Within RPBE on r²SCAN geometries, Ta solute in MoN in Pnma, #62 (chemical-potential range limited by precipitation of the pure elements or by vacancies forming spontaneously, without other compounds as competing phases) (remark: the same calculation in r2SCAN missed its lab check; the perfect host can distort, which makes this less sure; this route is in doubt) is found to have a Q (V_Mo mechanism, equilibrium, Mo-rich, from the most stable site) of 3.15 eV and an equilibrium activation energy for diffusion by the Mo vacancy mechanism, relative to its most stable site (N-rich limit) of 2.71 eV.

Ni solute in MoC in P-6m2, #187 (chemical-potential range limited by precipitation of the pure elements or by vacancies forming spontaneously, without other compounds as competing phases) was studied in optB86b-vdW on r²SCAN geometries (remark: the same calculation in r2SCAN missed its lab check), where its Q (V_Mo mechanism, equilibrium, Mo-rich, from the most stable site) equals 8.54 eV, its equilibrium activation energy for diffusion by the C vacancy mechanism, relative to its most stable site (Mo-rich limit) equals 4.40 eV, its equilibrium activation energy for diffusion by the Mo vacancy mechanism, relative to its most stable site (C-rich limit) equals 8.09 eV and its Q (V_C mechanism, equilibrium, C-rich, from the most stable site) equals 5.75 eV.

Dissolved Re in MoP in P-6m2 (rich limits set by the pure elements or spontaneous vacancies, ignoring other compounds) was studied in PBEsol on r²SCAN geometries (remark: the same calculation in r2SCAN missed its lab check), where its Q (V_Mo mechanism, equilibrium, Mo-rich, from the most stable site) equals 6.40 eV and its equilibrium activation energy for diffusion by the Mo vacancy mechanism, relative to its most stable site (P-rich limit) equals 4.88 eV.